Calculated properties

rSCAN predicts that Ga3P2Sb (space group P3m1) (remark: doubtful: it includes the strain energy of another functional's geometry) has an E_form of -0.3 eV per atom.
DFT (PBEsol) gives Cd2ReC2 (space group Imm2) an E_form of 1.1 eV per atom.
rev-vdW-DF2 gives Si5Ge4Sn (space group R3m) (remark: doubtful: it includes the strain energy of another functional's geometry) an E_form of 0.1 eV per atom.
PBE+U gives CsMnCoF5 (space group Imma) an E_form of -2.7 eV per atom.
DFT (PBE) predicts that W2O3S3 (space group Cmm2) (remark: doubtful: it includes the strain energy of another functional's geometry) has an E_form of -1.0 eV per atom.
DFT (r2SCAN) gives h-ZrRuP (space group P-62m) (remark: doubtful: it includes the strain energy of another functional's geometry) an E_form of -1.2 eV per atom.
rev-vdW-DF2 predicts that NaLaPb2O6 (space group I-42m) (remark: doubtful: it includes the strain energy of another functional's geometry) has an E_form of -1.7 eV per atom.
SCAN gives LaFeLu2O6 (space group Amm2) (remark: doubtful: it includes the strain energy of another functional's geometry) an E_form of -3.2 eV per atom.
PET-OMat-S (machine-learned potential) gives CdMnTe2 (space group P-3m1) an E_form of -0.2 eV per atom.
PET-OMat-S (machine-learned potential) predicts that YSn2Pb (space group P4/mmm) has an E_form of -0.4 eV per atom.
PET-OMat-S (machine-learned potential) predicts that BaCuGaP2 (space group I-4m2) has an E_form of -0.6 eV per atom.
DFT (PBEsol) predicts that Pb3ZrTi2O9 (space group Cm) has an E_form of -2.4 eV per atom.